First-principles data

formula	space group	functional	result	expt.
YScSi<sub>2</sub>O<sub>7</sub>	C2, monoclinic	LDA	electron effective mass m* 1.90 mₑ	-
rutile HfO2	P42/mnm	r²SCAN	formation energy -3.89 eV per atom	HfO2 (phase not stated): formation enthalpy = -1110 kJ/mol